Relaxed structures from a DFT study of N on P's site next to Te on P's site in GaP (F-43m)

They can include metastable forms, forms that only their symmetry keeps from distorting, and reference structures, such as a clean host or a free molecule. Many lattices were held, and may come from another functional. Learned potentials proposed many of the starting structures, and made any amorphous part.

A supercell with the defect (32 Ga, 1 N, 30 P and 1 Te atoms, charge +1), relaxed in HSE06:
64
Lattice="0 0 10.9039 0 10.9039 0 -10.9039 0 0" pbc="T T T"
Ga -2.548 8.37 0.147
Ga -0.164 10.776 0.128
P -1.352 4.063 1.328
P -9.579 6.878 1.331
P -4.054 6.896 1.328
N -1.353 9.584 1.32
P -9.591 1.319 1.352
P -4.039 1.316 1.355
P -6.816 4.099 1.356
P -6.813 9.551 1.353
Ga -0.047 8.508 2.395
Ga -2.548 10.757 2.534
Ga -2.877 5.317 2.57
Ga -8.173 0.019 2.71
Ga -5.448 2.689 2.712
Ga 0.001 2.711 2.723
Ga -8.195 5.49 2.718
Ga -5.457 8.185 2.719
P -1.362 1.311 4.025
P -9.579 9.573 4.026
P -4.054 9.576 4.008
P -6.815 1.358 4.076
P -9.509 4.061 4.073
P -4.117 4.061 4.09
P -6.815 6.827 4.078
Te -1.344 6.853 4.051
Ga -5.441 0.014 5.418
Ga -0.002 0.018 5.437
Ga -2.723 2.69 5.415
Ga -5.468 5.459 5.445
Ga -8.195 8.186 5.413
Ga -8.156 2.709 5.454
Ga -10.748 5.3 5.604
Ga -2.877 8.334 5.587
P -9.541 1.361 6.813
P -4.09 1.365 6.804
P -6.813 4.091 6.813
P -9.508 6.831 6.843
P -4.117 6.814 6.844
P -6.817 9.548 6.805
P -1.352 9.576 6.842
P -1.378 4.049 6.855
Ga -8.199 0.003 8.195
Ga -2.737 0.023 8.192
Ga -10.896 2.682 8.222
Ga -5.453 2.731 8.172
Ga -8.156 5.45 8.195
Ga -2.723 5.488 8.216
Ga -5.448 8.192 8.215
Ga 0 8.18 8.193
P -6.816 1.366 9.538
P -9.541 4.091 9.543
P -4.09 4.097 9.54
P -6.815 6.827 9.547
P -1.368 1.318 9.586
P -1.363 6.878 9.594
P -4.04 9.55 9.588
P -9.591 9.552 9.585
Ga -5.447 0.01 10.894
Ga -8.199 2.709 10.9
Ga -2.735 2.712 10.882
Ga -5.44 5.484 10.89
Ga -0.002 5.467 10.886
Ga -8.173 8.194 10.885

A supercell with the defect (32 Ga, 1 N, 30 P and 1 Te atoms, charge +1), relaxed in PBEsol:
64
Lattice="0 0 10.9039 0 10.9039 0 -10.9039 0 0" pbc="T T T"
Ga -2.549 8.37 0.145
Ga -0.163 10.776 0.128
P -1.35 4.061 1.327
P -9.578 6.877 1.329
P -4.055 6.897 1.326
N -1.356 9.586 1.318
P -9.59 1.319 1.352
P -4.041 1.317 1.356
P -6.816 4.099 1.355
P -6.813 9.551 1.353
Ga -0.046 8.509 2.395
Ga -2.549 10.759 2.534
Ga -2.879 5.317 2.567
Ga -8.173 0.02 2.71
Ga -10.903 2.712 2.723
Ga -5.449 2.69 2.714
Ga -8.196 5.491 2.718
Ga -5.457 8.186 2.718
P -1.362 1.311 4.026
P -9.578 9.576 4.027
P -4.055 9.577 4.006
P -6.815 1.357 4.078
P -9.506 4.059 4.074
P -4.118 4.06 4.091
P -6.815 6.827 4.077
Te -1.343 6.851 4.053
Ga -5.441 0.014 5.417
Ga -0.003 0.019 5.438
Ga -2.724 2.69 5.414
Ga -5.469 5.46 5.445
Ga -8.196 8.186 5.413
Ga -8.156 2.709 5.455
Ga -10.746 5.298 5.607
Ga -2.879 8.337 5.588
P -9.541 1.361 6.813
P -4.091 1.365 6.804
P -6.813 4.091 6.813
P -9.506 6.831 6.845
P -4.118 6.813 6.845
P -6.817 9.548 6.805
P -1.35 9.577 6.844
P -1.379 4.046 6.858
Ga -8.199 0.004 8.195
Ga -2.737 0.024 8.191
Ga -10.895 2.682 8.222
Ga -5.453 2.731 8.172
Ga -8.156 5.45 8.195
Ga -2.724 5.488 8.215
Ga -5.449 8.19 8.214
Ga 0.001 8.18 8.193
P -6.816 1.366 9.538
P -9.541 4.091 9.543
P -4.09 4.095 9.54
P -6.815 6.826 9.547
P -1.368 1.318 9.585
P -1.363 6.878 9.593
P -4.041 9.549 9.587
P -9.59 9.551 9.585
Ga -5.447 0.01 10.894
Ga -8.199 2.709 10.9
Ga -2.735 2.711 10.882
Ga -5.44 5.485 10.889
Ga -0.002 5.467 10.885
Ga -8.173 8.194 10.884

A supercell with the defect (32 Ga, 1 N, 30 P and 1 Te atoms, charge +1), relaxed in RPBE:
64
Lattice="0 0 10.9039 0 10.9039 0 -10.9039 0 0" pbc="T T T"
Ga -2.554 8.364 0.139
Ga -0.157 10.783 0.12
P -9.588 1.321 1.35
P -1.349 4.06 1.328
P -9.575 6.873 1.333
P -4.056 6.897 1.325
N -1.356 9.586 1.318
P -4.042 1.318 1.357
P -6.815 4.099 1.356
P -6.814 9.551 1.353
Ga -0.04 8.505 2.4
Ga -2.554 10.765 2.54
Ga -2.881 5.315 2.566
Ga -8.174 0.02 2.71
Ga -5.449 2.69 2.713
Ga 0.001 2.712 2.724
Ga -8.194 5.491 2.717
Ga -5.458 8.186 2.718
P -1.364 1.312 4.028
P -9.577 9.572 4.031
P -4.056 9.578 4.006
P -6.816 1.357 4.078
P -9.505 4.059 4.072
P -4.118 4.06 4.093
P -6.814 6.827 4.078
Te -1.341 6.849 4.055
Ga -5.441 0.012 5.417
Ga -0.003 0.019 5.438
Ga -2.722 2.691 5.415
Ga -5.468 5.46 5.445
Ga -8.195 8.188 5.413
Ga -8.156 2.709 5.454
Ga -10.745 5.296 5.609
Ga -2.881 8.338 5.59
P -9.541 1.361 6.813
P -4.091 1.365 6.803
P -6.813 4.091 6.813
P -9.505 6.833 6.845
P -4.118 6.81 6.845
P -6.816 9.548 6.805
P -1.35 9.577 6.844
P -1.38 4.046 6.858
Ga -8.197 0.003 8.193
Ga -2.739 0.024 8.19
Ga -10.896 2.682 8.222
Ga -5.453 2.731 8.172
Ga -8.156 5.45 8.195
Ga -2.722 5.488 8.214
Ga -5.449 8.191 8.214
Ga 0 8.18 8.192
P -6.816 1.366 9.538
P -9.541 4.091 9.543
P -4.09 4.096 9.54
P -6.815 6.826 9.547
P -1.368 1.32 9.583
P -1.364 6.875 9.592
P -4.042 9.547 9.586
P -9.588 9.554 9.583
Ga -5.448 0.01 10.894
Ga -8.197 2.711 10.901
Ga -2.737 2.712 10.881
Ga -5.44 5.485 10.89
Ga -0.002 5.466 10.886
Ga -8.173 8.194 10.884

A supercell with the defect (32 Ga, 1 N, 30 P and 1 Te atoms, charge +1), relaxed in r2SCAN:
64
Lattice="0 0 10.9039 0 10.9039 0 -10.9039 0 0" pbc="T T T"
Ga -2.551 8.367 0.141
Ga -0.159 10.779 0.125
P -1.352 4.061 1.326
P -9.576 6.877 1.329
P -4.056 6.893 1.327
N -1.354 9.585 1.319
P -9.589 1.322 1.353
P -4.041 1.318 1.352
P -6.816 4.096 1.358
P -6.813 9.549 1.355
Ga -0.044 8.505 2.399
Ga -2.551 10.763 2.537
Ga -2.878 5.315 2.567
Ga -8.173 0.021 2.71
Ga -5.449 2.687 2.715
Ga 0.001 2.714 2.723
Ga -8.194 5.491 2.719
Ga -5.455 8.184 2.72
P -1.36 1.312 4.027
P -9.576 9.575 4.027
P -4.056 9.576 4.011
P -6.816 1.358 4.08
P -9.508 4.061 4.075
P -4.117 4.059 4.089
P -6.813 6.825 4.079
Te -1.347 6.852 4.052
Ga -5.444 0.013 5.419
Ga -0.001 0.019 5.437
Ga -2.724 2.689 5.414
Ga -5.465 5.458 5.446
Ga -8.194 8.185 5.413
Ga -8.156 2.712 5.454
Ga -10.749 5.301 5.603
Ga -2.878 8.336 5.589
P -9.541 1.362 6.813
P -4.091 1.364 6.805
P -6.811 4.091 6.813
P -9.508 6.829 6.843
P -4.117 6.815 6.845
P -6.816 9.546 6.808
P -1.352 9.577 6.843
P -1.378 4.048 6.856
Ga -8.199 0.005 8.193
Ga -2.736 0.026 8.19
Ga -10.896 2.683 8.221
Ga -5.453 2.73 8.174
Ga -8.156 5.45 8.192
Ga -2.725 5.49 8.215
Ga -5.449 8.189 8.217
Ga 0.001 8.181 8.19
P -6.817 1.366 9.538
P -9.541 4.091 9.542
P -4.091 4.099 9.54
P -6.816 6.824 9.546
P -1.368 1.319 9.585
P -1.36 6.877 9.592
P -9.589 9.551 9.582
P -4.041 9.552 9.586
Ga -5.449 0.009 10.895
Ga -8.199 2.711 10.899
Ga -2.736 2.714 10.878
Ga -5.444 5.485 10.891
Ga -0.001 5.467 10.885
Ga -8.173 8.193 10.883
